We ran HSE06-D3(BJ)//r2SCAN+rVV10 on the reaction Si-H* + Si2Cl6 → Si-Cl* + SiH(SiCl3)Cl2 (ligand's swap with surface hydrogen; SiCl3 = trichlorosilyl) on Si(100)-(2×1), with one H on each dimer atom (1.18 nm² cell) (remark: its k-points omit Γ, so the gap may be too wide) and found that its calculated initial band gap E_g of the thin slab with its surface states is 2.12 eV, its top of the slab's occupied states referenced to vacuum before the step is -5.50 eV, its energy of the slab's lowest unoccupied state relative to the vacuum level before reaction is -3.38 eV, its calculated thin-slab band gap including surface states at the transition state is 1.94 eV, its calculated thin-slab band gap including surface states after the reaction and removal of any gaseous product is 2.10 eV and its highest occupied orbital energy E_HOMO of the reacted slab (vacuum level at zero, any gaseous product desorbed) is -5.72 eV. We ran r2SCAN+rVV10 on the etch step (*O)3SiF + HF(g) → (*O)2SiF2 + *OH (HF breaking the Si-O back bond) on a-SiO2 (1.4 free OH nm⁻²) (Si center, neighbors before reaction F (1.58 Å), O (1.62 Å), O (1.64 Å) and O (1.66 Å), scission of the 1.66 Å bond, 1.45 nm² cell) (remark: one patch of a glass that a learned potential made; one site of one small amorphous model; the surface is metastable, as it has a lower form) and found that its calculated energy gap E_g of the thin slab with its surface states prior to the reaction is 5.76 eV, its calculated band gap of the thin slab at the transition state, including surface states is 5.78 eV and its calculated gap between the highest occupied and lowest unoccupied levels of the thin slab with adsorbed products, including surface states is 6.00 eV. When the etch step *NH + HBr(g) → Br (on 1 Si) + *NH-H (HBr splitting its H-Br bond; once the site has reacted with 1 HBr) on clean β-Si3N4(10-10) surface (simulation cell of 1.32 nm²) is calculated with HSE06-D3(BJ)//r2SCAN+rVV10, the calculated energy gap E_g of the thin slab with its surface states prior to the reaction is 2.95 eV, the highest occupied orbital energy of the initial slab on the absolute vacuum scale is -5.80 eV, the slab LUMO energy vs. vacuum before the reaction step is -2.85 eV and the calculated band gap of the thin slab at the transition state, including surface states is 2.88 eV.